First-principles data

Calculations on L12 Pt3Pb with PBEsol yield a lowest zone-center optical phonon frequency (negative if imaginary) of 84.40 1/cm.
Calculations on B2AsN (space group P-4m2) (at 2 GPa) with GFN1-xTB (tight binding) yield a lowest zone-center optical phonon frequency (negative if imaginary) of 311.9 1/cm.
With MACE-MPA-0 (machine-learned potential), we obtain for rhombohedral Co3 Ru1 Sc2 (space group R-3m) a lowest zone-center optical phonon frequency (negative if imaginary) of 97.82 1/cm.
With PET-OMat-S (machine-learned potential), we obtain for MgGa2GeN4 (space group I-42m) (-1% uniaxial strain along [001]) a lowest zone-center optical phonon frequency (negative if imaginary) of 197.0 1/cm.